First-principles data

Task: estimate the r2SCAN+rVV10//rev-vdW-DF2 result for the reaction Rh(C2H4)2(acac)(g) + 1/2 CH3OH(g) → Rh(s) + Hacac(g) + 2 C2H4(g) + 1/2 HCHO(g) (Hacac: acetylacetone (enol), acac: acetylacetonate) (remark: this method missed its lab check, putting depositions too far uphill).
Answer: electronic reaction energy ΔEr 0.78 eV, free energy change of the reaction at 200 °C, 1 bar of each gas -0.92 eV, free energy change of the reaction at 300 °C, 1 bar of each gas -1.24 eV and free energy change of the reaction at 400 °C, 1 bar of each gas -1.55 eV

Q: What does r2SCAN+rVV10 give for the band of the antisymmetric B-H stretch of BH2 bonded to Si (one mode per cell) at the reacting site after the step BH3(g) → BH2* + H* (at two neighbouring top atoms (bare Si and bare Si)) on otherwise H-covered Si(111) (1.2 nm² cell) (remark: the product may have lower forms)?
A: The ⟨d⟩ of the stretching bonds is 1.194 Å and the longitudinal Cartesian force constant between the bonded atoms is 22.1 eV/Å².